With vdW-DF-cx, we obtain for tetragonal FeCrLa2O6 (P4/mmm) (remark: not the ground state; doubtful: it includes the strain energy of another functional's geometry) a formation energy of -2.82 eV/atom.

Calculations on Ba4Se3S5 (P1) with r²SCAN yield a volume of 31.3 Å³/atom.

Calculations on a 2D form of MoSe2 with DFT-LDA yield an electron affinity of 3.96 eV.

With WC, we obtain for orthorhombic Ga6Cr2Ti (C222) a density of states within about 0.2 eV of the Fermi level of 0.911 states/eV per atom, a spin polarisation near the Fermi level of -33.25 % and a largest spin moment on one atom of 2.446 μB.